Simulation summary

According to LAK on r2SCAN geometries, an O atom (bonded to 1 In, 1 Ga and 1 Zn; 2.81 Å from the defect) at an O vacancy holding two H (charge 0; as two H on metals; the missing O was bonded to 1 In, 1 Ga and 1 Zn; nearest metals Ga at 1.7 Å, Zn at 1.8 Å, In at 2.7 Å, Zn at 2.8 Å and In at 3.5 Å) in low-density amorphous InGaZnO4 (5.24 g/cm³) (remark: such values missed their lab check; a learned potential made the glass) has a C_Q(¹⁷O) of 4.29 MHz.